DFT results

We ran r2SCAN meta-GGA on Al5As2PSe3 (Pmm2) and found that its Pugh's ductility index (B/G) is 1.72, its longitudinal wave velocity is 5.22 km s⁻¹, its S-wave velocity VS is 2.99 km s⁻¹, its average elastic wave velocity vm is 3.32 km s⁻¹, its Debye temperature TD is 345 K and its amorphous limit of the lattice thermal conductivity is 0.76 W/(m·K). We ran r2SCAN meta-GGA on Cs2NaPbF6 (Fm-3m) and found that its closest Pb–F contact distance is 2.25 angstrom, its closest Na–F contact distance is 2.31 angstrom and its closest Cs–F contact distance is 3.22 angstrom. We ran r2SCAN meta-GGA on BaIr2Sn2 (I4/mmm) and found that its mean Bader charge on barium atoms is 1.29 e, its mean Bader charge on iridium atoms is -0.93 e and its mean Bader charge on tin atoms is 0.29 e. We ran r2SCAN meta-GGA on TiMnRh2 (Fm-3m) and found that its modulus of elasticity in shear is 84.7 GPa, its Young's modulus E is 222 GPa, its negative ratio of transverse to axial strain is 0.31, its volumetric mass density is 8.94 g/cm³, its bulk modulus −V(∂P/∂V) is 198 GPa and its universal elastic anisotropy index is 0.23. We ran r2SCAN+U on CuMg6ZnO8 (P4/mmm) and found that its Néel point is 6.7 K, its magnetic ordering temperature in the mean-field approximation is 11 K, its Weiss temperature is -20 K, its bandwidth of spin-wave excitations is 8.2 meV, its max. magnon speed is 5.2 km s⁻¹ and its lowest magnon velocity is 2.2 km s⁻¹. We ran r2SCAN meta-GGA on LaMg2MnN4 (Pmn2_1) and found that its N 2p electron count per atom (filled states) is 4.4 and its nitrogen 2p band centre (filled states only, valence band top at zero) is -3.09 eV. When GdHfF7 (P21) is calculated with HSE06 hybrid DFT, the calculated energy gap is 9.18 eV. We ran r2SCAN meta-GGA on Ag12GaSn3 (P4/mmm) and found that its dNN(Ag–Ag) is 2.86 angstrom, its closest Ag–Ga contact distance is 2.86 angstrom and its closest Ag–Sn contact distance is 2.97 angstrom. When SrMg2Ag2Sn2 (R-3m) is calculated with r2SCAN meta-GGA, the formation energy from the elements is -0.39 eV per atom. We ran r2SCAN+U on CuFeAsO6 (C2/c) and found that its net magnetic moment μ is 0.00 Bohr magnetons per atom. We ran r2SCAN meta-GGA on KNaCaMg5Si8O22F2 (C2) and found that its atomic volume is 11.4 Å3/atom. When BaInCr2O8 (P-3) is calculated with r2SCAN+U, the DOS(EF) is 0.42 per eV per atom.